Within transition-state theory on rev-vdW-DF2//r2SCAN+rVV10, the reaction Ru(EtCp)2 → Ru(EtCp)* + EtCp* (Ru(EtCp)2 = bis(ethylcyclopentadienyl)ruthenium) on clean NiAl (110) facet (0.92 nm² cell, gas at 10 Pa) (remark: this method missed its lab check on sticking probabilities; a lower path may exist; crowded by its periodic images; with estimated vibrations) is found to have a log10 of the forward rate constant from the adsorbed state (s⁻¹) at 250 °C of -4.9.
Within RPBE//r2SCAN+rVV10, the reaction CoCp(CO)2 → Co(C5H5)(CO)* + CO (CoCp(CO)2 = dicarbonyl(cyclopentadienyl)cobalt) on TiN(111), with a full layer of O in the places of the next N, and H on one O in three (0.93 nm² cell) (remark: r2SCAN+rVV10 missed its lab check on barriers; a lower path may exist; a structure isn't fully relaxed) is found to have an activation energy E_a referenced to the adsorbed state of 2.36 eV and an E_TS relative to the separated reactants of 2.49 eV.
Within ωB97M-V//r2SCAN+rVV10, the reaction HfCp(NMe2)3 → Hf(C5H5)(NMe2)2* + NMe2* (opening one of the surface's Si-O bonds; HfCp(NMe2)3 = (cyclopentadienyl)tris(dimethylamido)hafnium) on α-cristobalite SiO2(101) slab with 4.9 Si-H terminations per nm² of surface (1.63 nm² cell) (remark: not checked against measurements) is found to have an E(adsorbed products) − E(separated reactants) of -0.18 eV.
Within optB88-vdW//r2SCAN+rVV10, the reaction HfCp(NMe2)3 → C11H22HfN3* + H* (by C-H scission, on the surface's metal atoms; HfCp(NMe2)3 = (cyclopentadienyl)tris(dimethylamido)hafnium) on (110) face of molybdenum with a half monolayer of atomic oxygen adsorbed in threefold hollow positions (2×1 periodicity) (1.12 nm² cell) (remark: not checked against measurements; other bonds change too) is found to have an E(adsorbed products) − E(separated reactants) of -2.40 eV.
Tetrakis(dimethylamido)hafnium adsorbed on a full inhibitor layer of (dimethylamino)trimethylsilane (bound by SiMe3(NMe2) + H* → SiC3H9* + C2H7N; 2.5 per nm²) on amorphous Si2N2O (1.7 NH2/nm², 3.4 OH/nm², 3.4 NH/nm²) (1.18 nm² cell) was studied in r2SCAN+rVV10 (remark: not checked against measurements; one patch of a glass that a learned potential made; the slab has a lower form), where its molecular ΔE_ads (negative for binding) equals -0.69 eV.
Within transition-state theory on r2SCAN+rVV10, the reaction [C2H5S]* + Hf(NMe2)4 → NMe2* + [C2H5S]Hf(NMe2)3 (Hf(NMe2)4 = tetrakis(dimethylamido)hafnium) at a full inhibitor layer of diethyl disulfide (bound by Et2S2 → 2 C2H5S*; 2.5 per nm²) on Ru(0001) (clean surface) (1.57 nm² cell, gas at 10 Pa) (remark: not checked against measurements; from a constrained structure, not a true saddle; with estimated vibrations) is found to have a log₁₀ of the Arrhenius prefactor for the surface reaction starting from the adsorbed state, in s⁻¹, at 250 °C of 8.6 and a log10 of the forward rate constant from the adsorbed state (s⁻¹) at 250 °C of -7.0.
Within rev-vdW-DF2//r2SCAN+rVV10, the reaction F* + Hf(MeCp)2Me(OMe) → OMe* + Hf(MeCp)2MeF (Hf(MeCp)2Me(OMe) = methoxo(methyl)bis(methylcyclopentadienyl)hafnium) on non-crystalline Al2O3 with an areal fluorine density of 7.2 atoms nm⁻² (2.22 nm² cell) (remark: r2SCAN+rVV10 missed its lab check on barriers; a higher saddle may lie on the way; one patch of a glass that a learned potential made; the slab has a lower form) is found to have an activation energy E_a referenced to the adsorbed state of 1.21 eV and an E_TS relative to the separated reactants of -0.78 eV.
Within optB88-vdW//r2SCAN+rVV10, the reaction O-H* + HfCp(NMe2)3 → O-Hf(C5H5)(NMe2)2* + HNMe2 (HfCp(NMe2)3 = (cyclopentadienyl)tris(dimethylamido)hafnium) on OH-terminated monoclinic HfO2(-111) (2.3 terminal and 2.3 bridging OH nm⁻²) (1.31 nm² cell) (remark: not checked against measurements) is found to have an E(adsorbed products) − E(separated reactants) of -1.72 eV, a reaction energy to the fully separated products, referenced to the separated reactants of -0.94 eV and a gaseous product desorption energy of 0.78 eV.